compound & space group & system & method & remark & result \\
\hline
wurtzite GaN & P63mc & Cd on Ga's site next to Sn on Ga's site, in its lowest form at each charge & HSE & a charge isn't stable at this strain; not checked against measurements & (+1/0) charge transition level above the VBM at -2% biaxial strain in the (001) plane -0.086 eV \\
alpha-quartz SiO$_2$ & - & Mg$_{\mathrm{Si}}$–P$_{\mathrm{Si}}$, spin-polarized, total moment 1 μB at charge state -2 and 0 μB at charge state -3 & HSE & one charge is never the lowest (negative U); the pair isn't bound at some charges; an unsure charge correction & (2-/3-) defect level above the top of the valence band 6.60 eV; (2-/3-) defect level below the bottom of the conduction band 1.22 eV \\
hydroxylated α-Al2O3(1-102), with 4.1 terminal OH and 4.1 bridging OH per nm² & - & ordered monolayer of the aminosilane C12H29NSi (O-H* + R-SiMe2(NMe2) → O-SiMe2R* + HNMe2, R = octyl), 2.74 molecules per nm², 2 per cell & rev-vdW-DF2 & this kind of calculation missed its lab check; such changes were mostly too negative & ΔΦ (vacuum level shift, no band bending) 0.18 eV \\
the product complex of the gas-phase protolysis Ni(CH2CHCH2)2 + CH3CH2OH → Ni(CH2CHCH2)(CH3CH2O) + CH3CHCH2 & - & singlet & ωB97X-D3(BJ) & - & ΔS with respect to the free reactants at 298 K and 1 bar -157.7 J/(mol K); net Hirshfeld charge on the first reactant moiety 0.27 e \\
TaSi$_2$ & P6$_2$22 & iridium diffusion via vacancies, substitutional on the Ta site, paired with V_Ta & r²SCAN & not checked against measurements & solute–vacancy binding energy (positive = attractive) 0.44 eV \\
third transition state in the aqueous cleavage of the Si-Si bond of SiH(OH)-SiH2 in the ring SiH(OH)(SiH2)5 (a cluster model of amorphous silicon) by HF2⁻ & - & 3 further explicit waters, etchant at 1 mol/L, associative path; at this point: 3 H transfers & B3LYP-D4/C-PCM & - & Si–Si distance to the leaving group 4.069 Å; modulus of the imaginary frequency ω$_i$ 930 cm⁻¹ \\
amorphous HfF4 & - & reaction Hf* + 4 F* + 3 HNMe2(g) → Hf vacancy + HfF(NMe2)3(g) + 3 HF(g) at a top Hf atom (originally bonded to 6 F), 1.39 nm² cell & rev-vdW-DF2//r2SCAN+rVV10 & r2SCAN+rVV10 missed its lab check on which materials etch; one site of one small amorphous model & overall energy of reaction per atom etched 5.53 eV \\
clean Ni(111) & - & ordered monolayer of the phosphonic acid C12H11O3P (R-PO(OH)2 → RPO3H* + ½ H2, R = biphenyl-4-yl), 2-molecule cell, 3.85 molecules/nm² & rev-vdW-DF2 & not checked against measurements; uncertain by about 0.2 μB & m$_{spin}$(coated FM slab) − m$_{spin}$(uncoated FM slab) 0.2 μB per molecule \\
wurtzite AlN & P63mc & Si on Al's site next to a vacancy of N, net spin 1 μB at charge +3 and 0 μB at charge +2, in a metastable form at charge +3 & r²SCAN & one charge is never the lowest (negative U); the pair isn't bound at some charges; one charge would lose its carrier to a band; from an extrapolated curve; such values missed their lab check & lattice relaxation energy in charge state +3, starting from the relaxed structure of charge state +2 1.01 eV; Huang–Rhys factor for lattice relaxation after the charge-state change +2 → +3, evaluated in charge state +3 28 \\
Pt & Fm$\bar{3}$m & single B-step kink (close-packed step, triangular microfacet) on (111), from the unreconstructed (13 15 7) vicinal surface, kink spacing 9.7 Å, terrace width 8.0 Å & GGA-PBEsol & the same calculation in r2SCAN+rVV10 missed its lab check; not converged with the slab's thickness or the k-mesh & kink formation energy E$_k$ 312 meV; estimated mean kink–kink distance for noninteracting thermal kinks at T = 25 °C 26000 nm; estimated mean kink–kink distance for noninteracting thermal kinks at T = 200 °C 290 nm; estimated mean kink–kink distance for noninteracting thermal kinks at T = 400 °C 30 nm \\
otherwise clean GaSb(110) surface & - & reaction AsH3(g) + CH3* → AsH2* + CH4(g) (exchange with a surface group; the molecule's H atom bonds to the surface group's C atom, and the rest of the molecule stays on the surface) at a surface Ga atom, with an H-terminated Sb neighbour, 1.58 nm² supercell & ωB97M-V//r2SCAN+rVV10 & not checked against measurements & reactant adsorption energy (negative if bound) -0.73 eV; reaction energy after desorption of the gaseous product, relative to the separated reactants -0.90 eV; pre-desorption reaction energy, from separated reactants to adsorbed products -1.16 eV; ΔE$_{des}$ of the gaseous product 0.26 eV \\
MgO & Fm-3m & Re on Mg's site, net spin 3 μB at charge +2 and 2 μB at charge +1 & DD-r2SCAN & - & (2+/+) defect level above the top of the valence band 4.72 eV; (2+/+) defect level below the bottom of the conduction band 3.90 eV \\